Calculated properties

Q: What does r2SCAN on HSE06 geometries give for Ni substituting for In in bixbyite In2O3 (Ia-3) (charge 0, spin 1/2, on the In site with 6 O at a mean 2.18 Å, about Ci symmetry, nucleus: In with 6 O at 2.14 to 2.27 Å, 3.3 Å from the atom with the most spin, mean of 2 alike)?
A: The CQ(¹¹⁵In) is 157 MHz and the Voronoi atomic spin population ρ is 0.000 electrons.